Formula & Symmetry & System & Theory & Remark & Result \\
\hline
Ni3GaN & Pm-3m & (100) surface & r²SCAN & on the NiGa side of (100), C next to Ni, O to Ga and Ni & adsorption energy ΔE$_{ads}$ of CO$_2$ dissociated into neighboring fragments, calculated with r2SCAN -0.40 eV \\
nickel chromate (NiCrO$_4$) & Cmcm, #63 & - & r2SCAN+U & - & shear modulus 54 GPa; E-modulus 133 GPa \\
Be$_2$Ge$_2$La & I4/mmm, #139 & - & r²SCAN & - & E$_{form}$ -0.41 eV/atom \\
TlBaCaY(C2O4)4·8H2O & I-4 & - & HSE & - & calculated direct gap E$_g$^dir 4.59 eV; bandgap calculated with spin–orbit coupling (SOC) 4.56 eV \\
Ge$_2$S$_3$Sn & Pnma, #62 & - & r2SCAN+rVV10 & - & E$_{form}$ -0.35 eV/atom \\
HfSc & P$\bar{6}$m2, #187 & (21$\bar{3}$0) facet & r²SCAN & - & surface formation energy 1.70 J/m² \\
Rh2InGa & Fm-3m & (221) surface & r2SCAN+rVV10 & - & surface formation energy 1.72 J/m² \\
La$_2$O$_4$Pb & R$\bar{3}$m, #166 & - & r2SCAN+U & - & B$_0$ 112 GPa \\